Simulation summary

[rev-vdW-DF2] MeNH2 adsorbed on bare Ru(0001), coverage 0.99 per nm², intact: minimum N-Ru distance between adsorbate N and surface Ru = 2.21 angstrom
[vdW-DF2] (3-aminopropyl)triethoxysilane adsorbed on bare RuO2(110), molecular adsorption, coverage 0.85 nm⁻² (remark: at best metastable, as a reacted form is lower in r2SCAN+rVV10): minimum N-Ru distance between adsorbate N and surface Ru = 2.24 angstrom
[vdW-DF2] HNEt2 adsorbed on bare RuAl(110), molecular adsorption, coverage 1.00 nm⁻²: minimum N-Ru distance between adsorbate N and surface Ru = 2.55 angstrom